First-principles data

Calculations on the reaction O-[C3H9Si]* + Ta(NMe2)5 → O-Ta(NMe2)4* + [C3H9Si]NMe2 (Ta(NMe2)5 = pentakis(dimethylamido)tantalum) at a full inhibitor layer of (dimethylamino)trimethylsilane (bound by SiMe3(NMe2) + H* → SiC3H9* + C2H7N; 0.7 per nm²) on methylated a-SiO2 (SiOCH model) with 2.8 Si-CH3 and 1.4 OH per nm² (1.45 nm² cell) with HSE06-D3(BJ)//r²SCAN+rVV10 (remark: not checked against measurements; a higher saddle may lie on the way; from a constrained structure, not a true saddle; one patch of a glass that a learned potential made; the slab may have a lower form) yield a TS energy relative to separated reactants of 1.94 eV and an activation energy from the adsorbed state of 2.84 eV.